First-principles data

DFT (r2SCAN) predicts that tetragonal Ti2NiAl (P4/mmm, No. 123) has a volume of 15 Å³ per atom. DFT (r2SCAN) predicts that trigonal Ba2Pd12Sn7 (P-3, No. 147) has a volume of 20 Å³ per atom.